Calculated properties

## m-HfO₂, tungsten replacing hafnium complexed with an oxygen vacancy, charge +2, spin 1, on the O site with 3 Hf at a mean 2.08 Å, about C1 symmetry, nucleus: O with 1 W at 2.00 Å and 2 Hf at 2.12 to 2.14 Å, 2.0 Å from the atom with the most spin
HSE06 results
principal ¹⁷O hyperfine value (smallest in size): 0.18 MHz
principal ¹⁷O hyperfine value (middle in size): 7.05 MHz
principal ¹⁷O hyperfine value (largest in size): -7.37 MHz
core-polarization part of the isotropic ¹⁷O hyperfine coupling: 2.81 MHz